Computed values

- gas-phase oxidative addition Cu(hfac) + SiH2Cl2 → Cu(SiH2Cl)(hfac)Cl, hfac: hexafluoroacetylacetonate: ωB97X-D3(BJ) (remark: a species has a lower, rearranged form; a species is a high-lying triplet, not what would really form) Si–Cl distance in the product (broken bond) 3.45 angstrom, Mayer bond order of the broken Si-Cl bond in the product 0.06, newly formed Cu–Si bond distance in the product 2.74 angstrom, Mayer bond order of the new Cu-Si bond in the product 0.30, newly formed Cu–Cl bond distance in the product 2.12 angstrom, Mayer bond order of the new Cu-Cl bond in the product 1.06
- amorphous Ga-Zn-O with Ga:Zn = 5:1, Ga atom (bonded to 4 O; 3.05 Å from the defect) at interstitial H (charge -1; as H on metal; nearest metals Ga at 1.6 Å, Zn at 2.0 Å, Ga at 3.1 Å, Zn at 3.1 Å and Zn at 3.2 Å): r2SCAN (remark: such values missed their lab check; a learned potential made the glass; usually not the lowest form at this charge; includes a lasting rearrangement of the glass) ⁷¹Ga quadrupolar coupling constant C_Q -10.3 MHz, EFG asymmetry parameter η 0.07
- otherwise H-covered Si(111), reaction F* + H* → HF(g) (recombinative desorption) at two neighbouring top atoms (Si-F and Ge-H), 1.15 nm² cell: HSE06-D3(BJ)//r2SCAN+rVV10 (remark: not checked against measurements; a state with two lone dangling bonds may have a lower, spin-polarized form) energy of reaction to the separated products 2.91 eV
- adsorbate-free rutile-type SnO2(110), ordered monolayer of the thiol C12H10S (R-SH → RS* + H*, R = biphenyl-4-yl, H* on a surface anion), molecular coverage 4.66 nm⁻², 2 per periodic cell: BEEF-vdW on rev-vdW-DF2 geometries (remark: this kind of calculation missed its lab check; sensitive to the slab's thickness; such changes were mostly too negative; may be far off, as the layer closes the slab's gap) work function change upon coating (vacuum level shift, no band bending) -2.25 eV
- Li diffusion along the Σ5(210)[001] STGB in fcc Rh: PBEsol (remark: the same calculation in r2SCAN missed its lab check) Em of the substitutional Li–Rh vacancy pair along [001] 1.42 eV, Em of the substitutional Li–Rh vacancy pair along [1-20] 1.82 eV, Em of the Li interstitial/interstitialcy along [001] 1.53 eV, Em of the Li interstitial/interstitialcy along [1-20] 2.01 eV
- α-cristobalite SiO2 (101) with silanol number αOH = 4.9 nm⁻² (single silanols), Si atom (in C4H13N2OSi; bonded to O and 2 N, and to O of the surface) of the adsorbed product of the step O-SiH(NMe2)2* + H2O2 → O-Si(NMe2)2(OH)* + H2O (earlier: SiH(NMe2)3 binds at O-H and loses NMe2 as HNMe2), adsorption density 0.61 nm⁻²: HSE06 ΔSCF on r2SCAN+rVV10 geometries (remark: its lab check passed, but had no case like this; the product may have lower forms) Si 2p3/2 core-level binding energy (CLBE, from the surface's pre-adsorption vacuum level, aligned to one measured peak) 107.82 eV, Si 2p3/2 binding energy shift relative to the substrate peak -0.87 eV
- bare bixbyite In2O3(111), O atom (bonded to H and C) of intact adsorbed HCOOH, coverage 0.56 per nm²: PBEsol ΔSCF on r2SCAN+rVV10 geometries (remark: at best metastable, as a reacted form is lower; a bond of the surface opens) O 1s core-level binding energy (CLBE, from the surface's pre-adsorption vacuum level, aligned to one measured peak) 537.26 eV, O 1s binding energy shift relative to the substrate peak 2.15 eV
- gas-phase protolytic ligand exchange between PtCl2(CO)2 and (CH3)2NNH2 forming Pt(CH3N(CH3)NH)Cl(CO)2 and HCl: r2SCAN-D4//ωB97X-D3(BJ) (remark: the same calculation in ωB97M-V missed its lab check on transition metals' reaction enthalpies) ΔH_rxn at 298 K 42.5 kJ/mol
- gas-phase ion-pair formation e⁻ + Ru(CO)2(tBu-dad) → Ru(CO)2⁺ + tBu-dad⁻ + e⁻, tBu-dad: 1,4-di-tert-butyl-1,4-diazabutadiene: B2GP-PLYP-D3(BJ)//ωB97X-D3(BJ) (remark: not checked against measurements; a ground state's spin is unsure) thermochemical reaction threshold ΔE(0 K) 10.48 eV
- rhombohedral LiNbO3 in R3c, silver dopant on a niobium site: r2SCAN (remark: this charge state isn't settled) silver Bader net charge at a total defect charge of -2 1.31 e
- amorphous In-Ga-Zn-O (In:Ga:Zn = 3:2:1), 102 O atoms, defect-free quenched configuration #5: r2SCAN (remark: such values missed their lab check; a learned potential made the glass) overall mean magnitude of the ¹⁷O NMR quadrupolar coupling C_Q 3.61 MHz, site-averaged magnitude of the ¹⁷O NMR quadrupolar coupling C_Q (48 sites with 3 metal atoms in the first coordination shell) 4.78 MHz, site-averaged magnitude of the ¹⁷O NMR quadrupolar coupling C_Q (51 sites with 4 metal atoms in the first coordination shell) 2.58 MHz, site-averaged magnitude of the ¹⁷O NMR quadrupolar coupling C_Q (3 sites with 5 metal atoms in the first coordination shell) 2.46 MHz
- dangling bond on a Si atom bound to one other Si and two O atoms in the vicinity of the SiO2 interface on (110) Si0.75Ge0.25 pseudomorphic to Si, 1.4 Å into the amorphous SiO2 from interface 1, total charge 0, reaction: Si-H + NH3 → Si-NH2 + H2: RPBE (remark: one path at one site in one model; an end point may not be fully relaxed; not checked against measurements) ΔE_rxn 0.00 eV